Simulation summary

PBEsol run on rock-salt LaS (Fm-3m, no. 225), (001) facet, slab thickness = 5.8 Å finished: electron work function = 2.36 eV; vs experimental value: LaS (phase not stated): work function 3.73 eV (1500 K, thermionic emission)
PBE run on In5PAs2Sb2 (R3m, no. 160) finished: compression modulus = 44 GPa
r2SCAN run on HfTi7Si8 (Pm, no. 6), neutral point defect V_Ti (site 1 of 7), 32-atom supercell finished: near-Fermi-level density of states (DOS, window half-width ≈ 0.4 eV) = 0.444 states/eV per atom
PBE0@PBE run on zinc-blende GaP (F-43m) finished: calculated widest gap in the density of states around EF = 2.977 eV, calculated electronic gap between occupied and empty levels = 2.977 eV; vs experimental value: band gap 2.26 eV (cubic, 300 K)
PBE run on AgIn (C2/m, no. 12), (100) facet, slab thickness = 7.2 Å finished: γ_surf = 0.48 J/m²
r2SCAN+rVV10 run on Ta2O5 (Cmmm, no. 65), point defect N_O (site 2 of 3), with 20% nitrogen finished: total spin moment per cell = 0.945 μB, highest spin moment of any atom = 0.514 μB
PBE run on SiGe7 (Cm, no. 8), neutral point defect Ge_Si, 32-atom supercell finished: average nearest-neighbor outward relaxation at the defect site = 0.039 angstrom, largest displacement magnitude among host-lattice atoms = 0.049 angstrom
PBE run on HfTi3Si2Ge2 (Fmmm, no. 69) finished: near-Fermi-level density of states (DOS, window half-width ≈ 0.4 eV) = 0.633 states/eV per atom, E_mix (ref. Ti2SiGe and Hf2SiGe, both Pmmm) = 16.97 meV per atom